We ran r2SCAN+rVV10 on one NH3 molecule in SiOₓ (amorphous, x = 1.5, cell formula Si<sub>44</sub>O<sub>66</sub>) (at one cell's bottleneck, in a ring of 9 Si and 6 O atoms, centred 1.85 Å from the nearest atom of the undisturbed glass, closest contact H to O 1.90 Å, at the transition state) (remark: the glass is a bond-switching model; for the intact gas, which may also react with the glass) and found that its Bader charge of the molecule is 0.01 e, its longest bond length in the molecule is 1.019 Å, its largest displacement of an atom of the glass is 0.88 Å and its strain energy of the glass is 0.97 eV.
We ran r2SCAN+rVV10 on one H2 molecule in amorphous WO3 (at one cell's lowest site, centred 2.74 Å from the nearest atom of the undisturbed glass, closest contact H to O 2.68 Å, at rest) (remark: a learned potential made the glass; its cells are open ones, with large voids) and found that its Bader charge of the molecule is 0.01 e, its bond length in the molecule is 0.749 Å, its largest displacement of an atom of the glass is 0.08 Å and its strain energy of the glass is 0.01 eV.
We ran r2SCAN+rVV10 on one N2 molecule in amorphous phase of GeSe (at one cell's bottleneck, in a ring of 8 Ge and 5 Se atoms, centred 2.01 Å from the nearest atom of the undisturbed glass, closest contact N to Se 2.78 Å, at the transition state) (remark: a learned potential made the glass; the barrier is only a lower bound for its path; a lower path may be missing; the top is approximate, as no saddle converged) and found that its Bader charge of the molecule is -0.15 e, its bond length in the molecule is 1.119 Å, its largest displacement of an atom of the glass is 0.99 Å and its strain energy of the glass is 0.85 eV.
We ran r2SCAN+rVV10 on one H2 molecule in amorphous phase of GeO<sub>2</sub> (at one cell's bottleneck, in a ring of 8 Ge and 8 O atoms, centred 2.21 Å from the nearest atom of the undisturbed glass, closest contact H to O 2.07 Å, at the transition state) (remark: a learned potential made the glass) and found that its Bader charge of the molecule is 0.00 e, its bond length in the molecule is 0.742 Å, its largest displacement of an atom of the glass is 0.23 Å and its strain energy of the glass is 0.07 eV.